DFT results

O-deficient, Gd-doped monoclinic Hf0.5Zr0.5O2 (P21/c), 12.5% of cation sites holding Gd and 3.12% of O sites empty for charge neutrality (Hf14Zr14Gd4O62 SQS supercell, one configuration, matched to the polar phase's (001) plane at 0% biaxial strain, own lowest-energy orientation) was studied in LDA (remark: not checked against measurements), where its shortest edge of the pseudocubic cell equals 5.044 Å, its middle edge of the pseudocubic cell equals 5.206 Å and its longest edge of the pseudocubic cell equals 5.270 Å. tetragonal (P42/nmc) ZrO2 with Ga on 12.5% of the cation sites and compensating vacancies on 3.12% of the O sites (clamped to the polar phase's (001) plane at -2% biaxial strain, in its own lowest orientation, one quasi-random Zr28Ga4O62 cell) was studied in PBEsol (remark: not checked against measurements; the tetragonal cell is distorted, and is tetragonal only on average), where its shortest edge of the pseudocubic cell equals 4.936 Å, its middle edge of the pseudocubic cell equals 5.144 Å and its longest edge of the pseudocubic cell equals 5.158 Å. ZrO2 in the tetragonal P42/nmc phase with 3.12% anion-site N substitution and compensating vacancies on 1.56% of the O sites (lattice-matched to the (001) plane of the polar phase at -2% biaxial strain, in its own lowest-energy orientation, Zr32O61N2 supercell) was studied in r2SCAN (remark: not checked against measurements), where its shortest edge of the pseudocubic cell equals 4.973 Å, its middle edge of the pseudocubic cell equals 5.176 Å and its longest edge of the pseudocubic cell equals 5.227 Å. Within HSE06, monoclinic (P21/c) ZrO2 with Ba on 3.12% of the cation sites and Nb on 6.25% of the cation sites (stress-free, one quasi-random Zr29Nb2BaO64 cell) (remark: not checked against measurements) is found to have a shortest edge of the pseudocubic cell of 5.166 Å, a middle edge of the pseudocubic cell of 5.212 Å and a longest edge of the pseudocubic cell of 5.331 Å. O-deficient, In-doped monoclinic HfO2 (P21/c), 6.25% of cation sites holding In and 1.56% of O sites empty for charge neutrality (Hf30In2O63 SQS supercell, one configuration, matched to the polar phase's (111) plane at 0% biaxial strain, own lowest-energy orientation) was studied in LDA (remark: not checked against measurements), where its shortest edge of the pseudocubic cell equals 5.015 Å, its middle edge of the pseudocubic cell equals 5.124 Å and its longest edge of the pseudocubic cell equals 5.334 Å. Within r2SCAN, the orthorhombic antipolar polymorph of ZrO2 with Pbca symmetry (lattice-matched to the polar phase's (111) plane under -2% biaxial strain, in its own preferred orientation by energy) (remark: not checked against measurements) is found to have a shortest edge of the pseudocubic cell of 5.016 Å, a middle edge of the pseudocubic cell of 5.063 Å and a longest edge of the pseudocubic cell of 5.234 Å. Within r2SCAN, titanium-doped Hf0.5Zr0.5O2, monoclinic P21/c polymorph, 6.25% cation-site doping (Hf15Zr15Ti2O64 SQS supercell, one configuration, matched to the polar phase's (001) plane at -3% biaxial strain, own lowest-energy orientation) (remark: not checked against measurements) is found to have a shortest edge of the pseudocubic cell of 4.880 Å, a middle edge of the pseudocubic cell of 5.107 Å and a longest edge of the pseudocubic cell of 5.407 Å. t-Hf0.75Zr0.25O2 (P42/nmc) (fully relaxed, single Hf24Zr8O64 SQS) was studied in LDA, where its shortest edge of the pseudocubic cell equals 5.010 Å, its middle edge of the pseudocubic cell equals 5.010 Å and its longest edge of the pseudocubic cell equals 5.104 Å. Within r2SCAN+rVV10, antipolar orthorhombic (Pbca) Hf0.5Zr0.5O2 with Gd on 6.25% of the cation sites, Ga on 6.25% of the cation sites and compensating vacancies on 3.12% of the O sites (stress-free, one quasi-random Hf14Zr14Gd2Ga2O62 cell) (remark: not checked against measurements) is found to have a shortest edge of the pseudocubic cell of 5.034 Å, a middle edge of the pseudocubic cell of 5.096 Å and a longest edge of the pseudocubic cell of 5.237 Å. Al:HfO2 in the non-polar Pbcn phase, with Al on 6.25% of cation sites and compensating V_O on 1.56% of O sites (Hf30Al2O63 SQS supercell, one configuration, matched to the polar phase's (001) plane at 0% biaxial strain, own lowest-energy orientation) was studied in r2SCAN (remark: not checked against measurements), where its shortest edge of the pseudocubic cell equals 5.010 Å, its middle edge of the pseudocubic cell equals 5.244 Å and its longest edge of the pseudocubic cell equals 5.587 Å. Within r2SCAN, cerium-doped ZrO2, monoclinic P21/c polymorph, 6.25% cation-site doping (fully relaxed, single Zr30Ce2O64 SQS) is found to have a shortest edge of the pseudocubic cell of 5.184 Å, a middle edge of the pseudocubic cell of 5.241 Å and a longest edge of the pseudocubic cell of 5.360 Å. Within r2SCAN, polar orthorhombic (Pca21) Hf0.5Zr0.5O2 with Y on 6.25% of the cation sites and compensating vacancies on 1.56% of the O sites (clamped to the polar phase's (111) plane at +2% biaxial strain, in its own lowest orientation, one quasi-random Hf15Zr15Y2O63 cell) (remark: not checked against measurements) is found to have a shortest edge of the pseudocubic cell of 5.111 Å, a middle edge of the pseudocubic cell of 5.139 Å and a longest edge of the pseudocubic cell of 5.319 Å. antipolar orthorhombic (Pbca) ZrO2 with Mg on 3.12% of the cation sites and compensating vacancies on 1.56% of the O sites (clamped to the polar phase's (111) plane at 0% biaxial strain, in its own lowest orientation, one quasi-random Zr31MgO63 cell) was studied in PBEsol (remark: not checked against measurements), where its shortest edge of the pseudocubic cell equals 5.033 Å, its middle edge of the pseudocubic cell equals 5.081 Å and its longest edge of the pseudocubic cell equals 5.252 Å. magnesium-doped tetragonal ZrO2 (space group P42/nmc) with Mg on 6.25% of its cation sites and compensating vacancies on 3.12% of its O sites (fully relaxed, single Zr30Mg2O62 SQS) was studied in r2SCAN (remark: not checked against measurements), where its shortest edge of the pseudocubic cell equals 5.091 Å, its middle edge of the pseudocubic cell equals 5.095 Å and its longest edge of the pseudocubic cell equals 5.185 Å. P21/c-phase Hf0.5Zr0.5O2 with 6.25% of cation sites Y, 3.12% of cation sites Ce and 1.56% of O sites vacant to compensate charge (fully relaxed, single Zr15Hf14Y2CeO63 SQS) was studied in HSE06 (remark: not checked against measurements), where its shortest edge of the pseudocubic cell equals 5.182 Å, its middle edge of the pseudocubic cell equals 5.201 Å and its longest edge of the pseudocubic cell equals 5.347 Å. Within LDA, polar orthorhombic (Pca21) HfO2 with Ca on 3.12% of the cation sites and compensating vacancies on 1.56% of the O sites (clamped to the polar phase's (001) plane at +3% biaxial strain, in its own lowest orientation, one quasi-random Hf31CaO63 cell) (remark: not checked against measurements) is found to have a shortest edge of the pseudocubic cell of 4.884 Å, a middle edge of the pseudocubic cell of 5.130 Å and a longest edge of the pseudocubic cell of 5.341 Å. the antipolar Pbca phase of HfO2 with 25% Ti substitution on the cation sublattice (fully relaxed, single Hf24Ti8O64 SQS) was studied in PBEsol (remark: not checked against measurements), where its shortest edge of the pseudocubic cell equals 4.914 Å, its middle edge of the pseudocubic cell equals 4.985 Å and its longest edge of the pseudocubic cell equals 5.154 Å. Within PBEsol, antipolar orthorhombic (Pbca) ZrO2 with Ga on 3.12% of the cation sites and F on 1.56% of the anion sites (stress-free, one quasi-random Zr31GaO63F cell) (remark: not checked against measurements) is found to have a shortest edge of the pseudocubic cell of 5.017 Å, a middle edge of the pseudocubic cell of 5.067 Å and a longest edge of the pseudocubic cell of 5.244 Å. Within r2SCAN, scandium-doped tetragonal HfO2 (space group P42/nmc) with Sc on 6.25% of its cation sites and compensating vacancies on 1.56% of its O sites (Hf30Sc2O63 SQS supercell, one configuration, matched to the polar phase's (001) plane at -1% biaxial strain, own lowest-energy orientation) (remark: not checked against measurements) is found to have a shortest edge of the pseudocubic cell of 4.980 Å, a middle edge of the pseudocubic cell of 5.079 Å and a longest edge of the pseudocubic cell of 5.188 Å. Sc:Hf0.5Zr0.5O2 in the non-polar Pbcn phase, with Sc on 6.25% of cation sites and compensating V_O on 1.56% of O sites (Hf15Zr15Sc2O63 SQS supercell, one configuration, matched to the polar phase's (001) plane at -3% biaxial strain, own lowest-energy orientation) was studied in PBEsol (remark: not checked against measurements), where its shortest edge of the pseudocubic cell equals 4.883 Å, its middle edge of the pseudocubic cell equals 5.076 Å and its longest edge of the pseudocubic cell equals 5.780 Å. antipolar orthorhombic (Pbca) Hf0.5Zr0.5O2 with Gd on 12.5% of the cation sites and compensating vacancies on 3.12% of the O sites (stress-free, one quasi-random Hf14Zr14Gd4O62 cell) was studied in r2SCAN (remark: not checked against measurements), where its shortest edge of the pseudocubic cell equals 5.085 Å, its middle edge of the pseudocubic cell equals 5.149 Å and its longest edge of the pseudocubic cell equals 5.279 Å. tetragonal (P42/nmc) Hf0.5Zr0.5O2 co-doped with 12.5 at.% Lu and 12.5 at.% Nb (cation basis) (fully relaxed, single Hf12Zr12Lu4Nb4O64 SQS) was studied in PBEsol (remark: not checked against measurements), where its shortest edge of the pseudocubic cell equals 5.072 Å, its middle edge of the pseudocubic cell equals 5.088 Å and its longest edge of the pseudocubic cell equals 5.167 Å. O-deficient, Nd-doped monoclinic HfO2 (P21/c), 18.8% of cation sites holding Nd and 4.69% of O sites empty for charge neutrality (fully relaxed, single Hf26Nd6O61 SQS) was studied in PBEsol (remark: not checked against measurements), where its shortest edge of the pseudocubic cell equals 5.193 Å, its middle edge of the pseudocubic cell equals 5.236 Å and its longest edge of the pseudocubic cell equals 5.323 Å. Within LDA, monoclinic (P21/c) HfO2 with Si on 3.12% of the cation sites and Sn on 3.12% of the cation sites (stress-free, one quasi-random Hf30SiSnO64 cell) (remark: not checked against measurements) is found to have a shortest edge of the pseudocubic cell of 5.037 Å, a middle edge of the pseudocubic cell of 5.106 Å and a longest edge of the pseudocubic cell of 5.235 Å. P21/c ZrO2 with 6.25% of the cations replaced by Y and 6.25% by Nb (Zr28Y2Nb2O64 SQS supercell, one configuration, matched to the polar phase's (001) plane at 0% biaxial strain, own lowest-energy orientation) was studied in r2SCAN (remark: not checked against measurements), where its shortest edge of the pseudocubic cell equals 5.080 Å, its middle edge of the pseudocubic cell equals 5.293 Å and its longest edge of the pseudocubic cell equals 5.311 Å. Within r2SCAN, cerium-doped HfO2 in the polar Pca2_1 phase, Ce on 6.25% of cation sites (Hf30Ce2O64 SQS supercell, one configuration, matched to the polar phase's (111) plane at +1% biaxial strain, own lowest-energy orientation) (remark: not checked against measurements) is found to have a shortest edge of the pseudocubic cell of 5.082 Å, a middle edge of the pseudocubic cell of 5.108 Å and a longest edge of the pseudocubic cell of 5.290 Å. Within LDA, antipolar orthorhombic ZrO2 (space group Pbca) in which gallium substitutes for 12.5% of the cations and fluorine for 6.25% of the anions (fully relaxed, single Zr28Ga4O60F4 SQS) (remark: not checked against measurements) is found to have a shortest edge of the pseudocubic cell of 4.974 Å, a middle edge of the pseudocubic cell of 5.025 Å and a longest edge of the pseudocubic cell of 5.193 Å. antipolar orthorhombic (Pbca) ZrO2 with Si on 12.5% of the cation sites, with the dopants clustered on neighbouring sites (Zr28Si4O64 supercell, zero stress) was studied in r2SCAN (remark: not checked against measurements), where its shortest edge of the pseudocubic cell equals 5.014 Å, its middle edge of the pseudocubic cell equals 5.065 Å and its longest edge of the pseudocubic cell equals 5.222 Å. Hf0.5Zr0.5O2 in the tetragonal P42/nmc phase with 9.38% anion-site N substitution and compensating vacancies on 4.69% of the O sites (fully relaxed, single Hf16Zr16O55N6 SQS) was studied in LDA (remark: not checked against measurements), where its shortest edge of the pseudocubic cell equals 5.022 Å, its middle edge of the pseudocubic cell equals 5.030 Å and its longest edge of the pseudocubic cell equals 5.067 Å. Within r2SCAN, O-deficient, Ba-doped monoclinic HfO2 (P21/c), 3.12% of cation sites holding Ba and 1.56% of O sites empty for charge neutrality (Hf31BaO63 SQS supercell, one configuration, matched to the polar phase's (001) plane at +3% biaxial strain, own lowest-energy orientation) (remark: not checked against measurements) is found to have a shortest edge of the pseudocubic cell of 5.103 Å, a middle edge of the pseudocubic cell of 5.184 Å and a longest edge of the pseudocubic cell of 5.427 Å. Within r2SCAN, yttrium-doped tetragonal HfO2 (space group P42/nmc) with Y on 6.25% of its cation sites and compensating vacancies on 1.56% of its O sites (Hf30Y2O63 SQS supercell, one configuration, matched to the polar phase's (111) plane at 0% biaxial strain, own lowest-energy orientation) (remark: not checked against measurements; the tetragonal cell is distorted, and is tetragonal only on average) is found to have a shortest edge of the pseudocubic cell of 5.089 Å, a middle edge of the pseudocubic cell of 5.093 Å and a longest edge of the pseudocubic cell of 5.202 Å. silicon-doped HfO2, monoclinic P21/c polymorph, 12.5% cation-site doping (fully relaxed, single Hf28Si4O64 SQS) was studied in HSE06 (remark: not checked against measurements; the monoclinic phase is strongly distorted), where its shortest edge of the pseudocubic cell equals 5.052 Å, its middle edge of the pseudocubic cell equals 5.087 Å and its longest edge of the pseudocubic cell equals 5.340 Å.